Calculated properties

Q: What does r2SCAN+SOC give for monoclinic ScAlGe (No. 11)?
A: The DOS near EF (about ±0.4 eV) is 0.315 states/eV per atom.

Q: What does GGA-PBEsol give for orthorhombic Ni5Sn (No. 65)?
A: The DOS near EF (about ±0.4 eV) is 1.452 states/eV per atom.

Task: estimate the sX-LDA result for tetragonal TaGe2 (No. 140).
Answer: DOS near EF (about ±0.4 eV) 0.528 states/eV per atom

Q: What does LDA give for HfMoCN (P31m)?
A: The DOS near EF (about ±0.4 eV) is 0.434 states/eV per atom.

Task: estimate the GGA-PBEsol result for tetragonal Ta4Nb7Mo (No. 139).
Answer: DOS near EF (about ±0.4 eV) 1.254 states/eV per atom

Q: What does BLYP give for tetragonal Zr2Sb (No. 129)?
A: The DOS near EF (about ±0.4 eV) is 0.704 states/eV per atom.

Q: What does TM give for orthorhombic AuAsS (No. 62) (in the unit cell of CuAsS)?
A: The DOS near EF (about ±0.4 eV) is 0.197 states/eV per atom.

Task: estimate the TASK result for trigonal Sn4Cd2SeTe5 (No. 156).
Answer: DOS near EF (about ±0.4 eV) 0.077 states/eV per atom

Q: What does r²SCAN give for monoclinic ZrTaSn2S4Se4 (No. 12)?
A: The DOS near EF (about ±0.4 eV) is 0.231 states/eV per atom.

Task: estimate the LDA result for stannite Cu2MnGeSe4.
Answer: DOS near EF (about ±0.4 eV) 0.209 states/eV per atom, spin polarization near EF 13.14 % and highest spin moment of any atom 3.981 μB

Task: estimate the HSE12+SOC result for monoclinic Hf4ZrTiN4 (No. 10).
Answer: DOS near EF (about ±0.4 eV) 0.243 states/eV per atom and formation energy referenced to the R-3m phases of Hf2ZrN2 and Hf2TiN2 12.90 meV/atom

Q: What does LDA give for SnPbSi4C2Ge4 (Cm)?
A: The DOS near EF (about ±0.4 eV) is 0.053 states/eV per atom and the formation energy referenced to the P3m1 phases of SnSi2CGe2 and PbSi2CGe2 is -1.185 meV/atom.